First-principles data

amorphous Ga-Zn-O with Ga:Zn = 5:1, Ga atom (bonded to 4 O at 1.82 to 1.92 Å), pristine, quenched model 7 by r2SCAN (remark: such values missed their lab check; a learned potential made the glass) => quadrupole coupling C_Q of ⁷¹Ga 18.1 MHz, field-gradient asymmetry η 0.40
amorphous In-Ga-O with In:Ga = 1:5, Ga atom (bonded to 4 O; to 5 O without the defect; 2.52 Å from the defect) at an O vacancy holding one H (charge +1; as H on metal; the missing O was bonded to 4 Ga; nearest metals Ga at 1.9 Å, Ga at 2.2 Å, Ga at 2.3 Å, Ga at 2.5 Å and Ga at 3.3 Å) by LAK on r2SCAN geometries (remark: such values missed their lab check; a learned potential made the glass) => quadrupole coupling C_Q of ⁷¹Ga -19.5 MHz
amorphous Ga-Zn oxide (Ga:Zn = 2:1), Ga atom (bonded to 4 O; 2.36 Å from the defect) at interstitial H (charge -1; as a hydroxyl; nearest metals Zn at 2.3 Å, Ga at 2.4 Å, Ga at 2.5 Å, Ga at 2.7 Å and Ga at 2.8 Å) by LAK on r2SCAN geometries (remark: such values missed their lab check; a learned potential made the glass; metals trap two of the electrons; includes a lasting rearrangement of the glass) => quadrupole coupling C_Q of ⁷¹Ga -29.0 MHz
glassy Ga2O3, Ga atom (bonded to 4 O at 1.82 to 1.88 Å), pristine, quenched model 7 by r2SCAN (remark: such values missed their lab check; a learned potential made the glass) => quadrupole coupling C_Q of ⁷¹Ga 30.4 MHz, field-gradient asymmetry η 0.38